Calculated properties

crystal  symmetry  functional  density of electronic states at εF [per eV per atom]
AuMg₂Ge  No. 59  r2SCAN  0.25
Au₂Sr₂Ba  No. 127  r2SCAN  0.61
Ag2PbCl6  C2/c  r2SCAN+rVV10  0.14
Mo₄W₃V₄  No. 139  r2SCAN  0.56
Th3AgC  Cmcm  r2SCAN  0.77
BiLa₅  No. 65  r2SCAN  1.18
AuPd₄Se  No. 15  r2SCAN  0.57
Ni₃Te₂  No. 72  r2SCAN  0.67
FeBa₃Sb₂O₉  No. 12  r2SCAN+U  0.079
Zn₃PdCa₂  No. 166  r2SCAN  0.55
Bi₈AuNi₃  No. 148  r2SCAN  0.42
PdCuAuIn  F-43m  r2SCAN  0.31